DFT results

Formula & System & Functional & Remark & Burstein–Moss shift of the undoped host at the same hole concentration in the rigid-band approximation [eV] & Rigid-band optical mass of the undoped host at the same hole density [m_0] & Unscreened ħω_p (undoped host, rigid bands, same hole concentration) [eV] \\
\hline
F-43m phase of InP with Hg-for-In substitution at 6.25% of the In positions (doping level 1.2×10²¹ cm⁻³) & periodic impurity array (q = 0), undoped r2SCAN+rVV10 latt. params., w/o SOC & LAK on r2SCAN geometries & the same calculation in HSE06 missed its lab check & 0.461 & 0.575 & 1.71 \\